Simulation summary

| crystal | space group | system | method | remark | result |
|---|---|---|---|---|---|
| CaSr₂BaO₄ | P4/mmm | - | LDA | - | hole effective mass mh* harmonically averaged over directions 0.760 m_e; arithmetic mean of the Voigt and Reuss shear moduli 58.31 GPa; Hill Young's modulus EH 146.7 GPa; VRH Poisson's ratio 0.258; longitudinal sound velocity vl (polycrystalline) 5.896 km/s; isotropic aggregate VS 3.369 km/s |
| Nb₄Ag₃CuO₁₂ | P1 | - | SG4 | doubtful | hole effective mass mh* harmonically averaged over directions 4.431 m_e |
| hexagonal NiSrO₃ | - | - | PBEsol | - | hole effective mass mh* harmonically averaged over directions 3.223 m_e |
| Be2Si2As3P | Pm | - | HSE06 | doubtful | hole effective mass mh* harmonically averaged over directions 0.423 m_e |
| RbTlIn2I4 | P2/m | - | mBEEF | doubtful | hole effective mass mh* harmonically averaged over directions 0.454 m_e |
| PtSn₂S₆ | C2/m | ultrathin sheet, 2 layers | r2SCAN+D3(BJ) | doubtful | hole effective mass mh* harmonically averaged over directions 0.508 m_e |
| Pb₂NaRbAs₂ | P3m1 | - | MS1 | - | hole effective mass mh* harmonically averaged over directions 0.370 m_e |
| Pb2Sn6Se5S3 | Cm | - | rev-vdW-DF2 | doubtful | hole effective mass mh* harmonically averaged over directions 0.158 m_e |
| Au₆Rb₄Cs₂Sb₃As | Pm | - | PBEsol | doubtful | hole effective mass mh* harmonically averaged over directions 0.491 m_e |
| PtPdNa₂K₂As₄ | C2/m | - | r2SCAN | doubtful | hole effective mass mh* harmonically averaged over directions 0.519 m_e |
| WMoCuYO₈ | P1 | - | r2SCAN | - | hole effective mass mh* harmonically averaged over directions 2.865 m_e; median of the optical transition energies 5.386 eV; enthalpy of mixing ΔH_mix from the P-1 end members YCuW₂O₈ and YCuMo₂O₈ -1.525 meV per atom |
| Na3Bi3ZrS8 | R-3m | - | r2SCAN+rVV10 | doubtful | hole effective mass mh* harmonically averaged over directions 0.504 m_e |
| B₂TeSeS₂ | P-1 | - | r2SCAN | - | hole effective mass mh* harmonically averaged over directions 0.773 m_e |
| Ga₃TeSeS | Cm | ultrathin sheet, 1 layer | r2SCAN+D3(BJ) | - | hole effective mass mh* harmonically averaged over directions 0.227 m_e |
| SnFrTe₃ | P-1 | - | r2SCAN+D3(BJ)-ATM | doubtful | hole effective mass mh* harmonically averaged over directions 0.915 m_e |
| CdCs₂GeSO₃ | P1 | - | HSE06 | doubtful | hole effective mass mh* harmonically averaged over directions 2.724 m_e |
| Pb₄SrSe₅ | Immm | - | r2SCAN | - | hole effective mass mh* harmonically averaged over directions 0.216 m_e |
| MgZn5O6 | C2/m | - | PBEsol | doubtful | hole effective mass mh* harmonically averaged over directions 0.813 m_e |
| AlGa₂InAs₄ | C2 | - | HSE06 | - | hole effective mass mh* harmonically averaged over directions 0.163 m_e; enthalpy of mixing ΔH_mix from the I-42m end members In₃AlAs₄ and Ga₃AlAs₄ 7.479 meV per atom |
| BiGaO3 | R-3 | - | r2SCAN | - | hole effective mass mh* harmonically averaged over directions 1.777 m_e |
| Cd₅OS₄ | I-4m2 | - | r2SCAN | - | hole effective mass mh* harmonically averaged over directions 0.358 m_e |
| Tl2MnBrCl5 | I4mm | - | LDA | - | hole effective mass mh* harmonically averaged over directions 0.656 m_e; highest spin moment of any atom 2.646 μ_B; magnetocrystalline anisotropy energy (positive for an easy axis) -0.033 meV per atom; E_MCA/V (easy axis positive) -0.228 MJ/m³; orbital part of the moment on the most strongly magnetic element 0.003 μ_B; enthalpy of mixing ΔH_mix from the Fm-3m end members Tl₂MnBr₆ and Tl₂MnCl₆ 1.709 meV per atom |
| zircon-type YAsO4 | I41/amd | - | WC | - | hole effective mass mh* harmonically averaged over directions 2.801 m_e |
| InSbSe₃ | Cmc2₁ | ultrathin sheet, 2 layers | SCAN | - | hole effective mass mh* harmonically averaged over directions 0.316 m_e |
| Ga₆Te₅Se | Cm | - | TASK | - | hole effective mass mh* harmonically averaged over directions 0.458 m_e |
| CuS2C2O6F6 | P-1 | sheet, 2 layers | HSE06+D3(BJ) | - | hole effective mass mh* harmonically averaged over directions 1.970 m_e; highest spin moment of any atom 0.825 μ_B |
| KCsH₂Br₄ | I422 | - | r2SCAN | doubtful | hole effective mass mh* harmonically averaged over directions 1.178 m_e |
| Ca₃STe₂ | P6₃/mmc | - | optPBE-vdW | - | hole effective mass mh* harmonically averaged over directions 0.373 m_e |
| WTe₂ | P-6m2 | ultrathin sheet, 2 layers | r2SCAN | - | hole effective mass mh* harmonically averaged over directions 0.391 m_e |
| SnCa₂Te₃ | Immm | - | r2SCAN-L | doubtful | hole effective mass mh* harmonically averaged over directions 0.335 m_e |
| LaSeS | Cm | - | r2SCAN | doubtful | hole effective mass mh* harmonically averaged over directions 0.610 m_e |
| MoTe2 | P-6m2 | sheet, 1 layer | LAK | - | hole effective mass mh* harmonically averaged over directions 0.627 m_e |